Cd substituting for Sb (site 5 of 5) in BiSb5Se3Te6 (P1) (1 in 10) was studied in r2SCAN+rVV10, where its unit cell dimension a equals 4.203 Å, its lattice constant b equals 11.11 Å, its lattice parameter c equals 11.23 Å, its average bond length at the dopant site (6 nearest neighbors) equals 2.951 Å and its ΔV_atom/V_atom equals -1.434 %. Within PW91, C1 N2 Nb1 Ta2 (Amm2, no. 38) (remark: doubtful: it includes the strain energy of another functional's geometry) is found to have a formation energy of -0.94 eV atom⁻¹. Within DFT (PBE), a neutral Y interstitial in YTaO4 (P21) (24-atom cell) is found to have a largest host-atom relaxation distance of 0.508 Å. Within DFT (PBE), Ni1 P1 Zr2 (P2₁/m, no. 11) is found to have a minimum interatomic distance of 2.316 Å. Within DFT-LDA, the (0001) surface of hcp Ni (P63/mmc) (6.1 Å film) is found to have a DOS within ~0.2 eV of E_F of 2.014 states/eV per atom, a spin polarization around the Fermi energy of -81.30 % and a max. atomic spin moment m_s of 0.643 μB. CoNiSi4 (P-1) was studied in DFT (PBE), where its DOS within ~0.4 eV of E_F equals 0.185 states/eV per atom. C6 Hf2 Si3 Ti1 (Cm, no. 8) was studied in DFT (PBE) (remark: doubtful), where its electron band mass equals 0.89 m_0. CrSi2 (P6422) was studied in hybrid DFT (HSE06), where its computed E_g equals 1.41 eV. Measurements on CrSi2 (P6422) find a band gap of 0.3 eV (approximate value). Within DFT (PBEsol), Cd1 Cu3 Mg2 P4 (P4̄2m, no. 111) is found to have a mass density of 4.448 g/cc, a mean nearest-neighbor separation of 2.402 Å, a unit cell dimension a of 5.571 Å, a lattice parameter c of 5.721 Å, an avg. distance from Cd to its 8 NNs of 2.703 Å and an avg. distance from Mg to its 8 NNs of 2.707 Å. Within DFT (PBE), Ga1 In1 N2 (P3m1, no. 156) is found to have a unit cell dimension a of 3.398 Å, a lattice parameter c of 5.562 Å, a mass density of 6.345 g/cc, a mean nearest-neighbor separation of 2.017 Å and a minimum interatomic distance of 1.946 Å. Al5 As2 P3 (112̄0) (R3m, no. 160) (t_film = 3.9 Å) was studied in HSEsol, where its electron affinity χ equals 3.59 eV. Within DFT-LDA, Br1 Cl2 I1 Sr2 (P6̄m2, no. 187) is found to have a hole conductivity effective mass (directional harmonic mean) of 1.780 m_0 and a maximum phonon frequency at Γ (simulation cell) of 208.7 cm^-1. Within DFT (PBE), Ge1 Hf1 Ni1 Si1 (010) (P2₁/m, no. 11) (t_film = 3.7 Å) is found to have a DOS within ~0.2 eV of E_F of 0.758 states/eV per atom. orthorhombic nickel monosilicide (001) (Pnma, no. 62) (t_film = 8.5 Å) was studied in DFT (PBE), where its DOS within ~0.2 eV of E_F equals 0.525 states/eV per atom. Neutral Oᵢ in Bi1 Ge1 Sb1 Te4 (C2/m, no. 12) (supercell of 42 atoms) was studied in HSE06@PBE, where its computed largest gap near E_F equals 0.755 eV and its computed E_LUMO − E_HOMO equals 0.755 eV. In experiments on undoped Bi1 Ge1 Sb1 Te4 (trigonal, R-3m), the band gap is 0.2 eV. Ca3SiN (Pm-3m) was studied in LAK, where its DOS within ~0.4 eV of E_F equals 0.672 states/eV per atom. H4 Li4 Rh1 (001) (I4/m, no. 87) (t_film = 6.1 Å) was studied in DFT (PBEsol), where its E_vac − E_F equals 3.20 eV. Within DFT (r2SCAN), vacancy-ordered double perovskite cesium tellurium chloride (111) (Fm3̄m, no. 225) (t_film = 6.0 Å) is found to have an electron affinity χ of 3.19 eV. In substituting for Ge in GeSiO4 (Cmmm) (under +1.6% of biaxial strain in the (001) plane ({001} on the underlying tetragonal axes), 1 in 4) was studied in DFT (PBE) (remark: doubtful), where its substitution energy equals 2.95 eV. Within DFT (PBEsol), Cd12Se9Te2S (Cm) is found to have a formation energy of -0.53 eV atom⁻¹. Within DFT (PBE), the (010) surface plane of HfZrO₄ (HZO) (P2₁/m, no. 11) (t_film = 5.4 Å) is found to have an electron affinity χ of 2.69 eV. Bi1 Ge4 Sb3 Se10 (Pm, no. 6) was studied in DFT (PBEsol), where its mass density equals 5.915 g/cc, its mean nearest-neighbor separation equals 2.636 Å, its unit cell dimension a equals 8.942 Å, its lattice constant b equals 5.668 Å, its lattice parameter c equals 9.169 Å and its conventional-cell β equals 91.81 deg. beta-NaFeO2-type magnesium silicon nitride (100) (t_film = 13.2 Å) was studied in DFT (r2SCAN), where its electron affinity χ equals 2.28 eV. The (11-20) surface of GaScN2 (R3m) (6.6 Å film) was studied in DFT-LDA, where its computed E_g equals 1.74 eV.